r2SCAN+rVV10 predicts that Ag5O4P [P-1] has an E_compound − E_competing phases of 15 meV atom⁻¹ and an atomization energy per atom of 4.07 eV per atom.
DFT-r2SCAN predicts that the (010) surface of MnFe2N3 [Imm2] has a work function Φ of 4.7 eV.
DFT-r2SCAN gives Al3O4 [C2/m] a calculated E_gap of 2.6 eV.
DFT-r2SCAN gives Zr3N [P6322] a volume per atom of 18 A^3/atom.
r2SCAN+rVV10 gives Br8PmTa [P-1] a formation energy per atom of -1.5 eV per atom.
DFT-r2SCAN gives the (311) surface plane of AlTiW2 [Fm-3m] (remark: perhaps lowered by a distortion) a γ_surf of 1.9 J/m2.
r2SCAN+U+rVV10 gives Cr2Cu3F17 [P-1] a volume per atom of 12 A^3/atom.
r2SCAN+U predicts that Ni(BF4)F2 [P-1] has a magnetic moment per atom of 0.0 μB per atom.
DFT-r2SCAN gives Li2Cu2O3 [P-1] a formation energy per atom of -1.3 eV per atom.
DFT-r2SCAN predicts that Al2MnO2Ru3Zr6 [R-3m] has a magnetic moment per atom of 0.0 μB per atom.
r2SCAN+rVV10 gives NbO4Se [P1] a magnetic moment per atom of 0.0 μB per atom.
r2SCAN+U predicts that BInMnO5 [P-1] (remark: the magnetic order is undecided) has a magnetic moment per atom of 0.4 μB per atom.